DFT results

According to r2SCAN meta-GGA, BaMg2O3(010) surface (space group Immm) has a surface energy σ of 1.02 J/m².
At the PET-MAD, on structures that it relaxed and DFT didn't level, cubic Laves phase SrPt2(111) surface (remark: on (111), next to Pt) shows a machine-learned force field (MLFF) energy of side-by-side H2 dissociation products at MLFF-optimized geometries of -1.67 eV.
According to HSEsol, MgZnSi2As4 (space group I-4) has a computed energy band gap of 1.70 eV.
According to r²SCAN+U, Li3Ni2SbO6 (space group C2/m) has a computed smallest direct gap of 3.76 eV.
At the r2SCAN meta-GGA level, copper monoxide (CuO) (space group P42/mmc) shows a ΔEf of -0.76 eV atom⁻¹. As measured, CuO (tenorite, C2/c) has a formation enthalpy of -157.3 kJ/mol, or -0.8152 eV/atom (298 K).
At the r²SCAN+D4 level, YCI (space group C2/m) shows a ΔEf of -1.06 eV atom⁻¹.
At the r2SCAN meta-GGA level, LaPd4Si2 (space group P42/mnm) shows a bulk modulus K of 145 GPa.
At the r²SCAN+rVV10 level, SrZn2O3 (space group Immm) shows a magnetization M of 0.00 μ_B/atom.
At the r2SCAN meta-GGA level, MgFe47Ge16 (space group I4/mmm) shows a density of 7.98 g/cm^3, a decomposition energy (negative if stable) of 20 meV/atom, a cohesive energy of 4.48 eV atom⁻¹ and a density of states at the Fermi level of 0.40 per eV per atom.
According to r²SCANh, InGa3Nb12O36 (space group Cm) has an atomic volume of 12.2 Å³ per atom.
At the r2SCAN meta-GGA level, AgMg2GaTe4(102) surface (space group I-4) shows a surface energy σ of 0.33 J/m².
According to r²SCAN+rVV10, PdIn16Nb15O48 (space group P1) has a ΔEf of -2.23 eV atom⁻¹.